monoclinic SnPd2Ag3 (space group C2), at 2.5 GPa by HSE06 → electronic DOS in a window of about ±0.2 eV centered on the Fermi energy 0.278 states/eV per atom
hexagonal SnNiCo (space group P-62m) by AM05 → electronic DOS in a window of about ±0.2 eV centered on the Fermi energy 1.079 states/eV per atom
tetragonal ZrScN2 (space group P4/mmm) by TM → electronic DOS in a window of about ±0.2 eV centered on the Fermi energy 0.222 states/eV per atom, mean Fermi velocity ⟨v_F⟩ 8.720 10⁵ m/s
Fe2Co2Ga (space group R-3m) by PBEsol+SOC → electronic DOS in a window of about ±0.2 eV centered on the Fermi energy 0.564 states/eV per atom, maximum site-projected spin moment 2.422 μB, largest orbital moment magnitude on any atom 0.055 μB